When the etch step *PtF + *F → PtF2(g) (the Pt is an adatom, and takes F from the terrace) on Pt(111) with a terrace F coverage of 3.7 nm⁻² (1.07 nm² cell) is calculated with r2SCAN+rVV10 (remark: its electronic state is in doubt), the Pt-F separation at the saddle point (bond formed in the reaction) is 1.99 angstrom and the lower bound on the imaginary-mode wavenumber of the transition state is 35 cm^-1.